crystal & case & theory & remark & E_form,min + E_mig (long-range), charge +1 [eV] \\
\hline
H_i in a-InGaZnO4 (quench rate 3 K/ps) & 168-atom sample no. 5, Fermi level at the conduction band minimum, against ½H2 & HISS & a learned potential made the glass; the activation energy is too high, to judge by measurements & 0.73 \\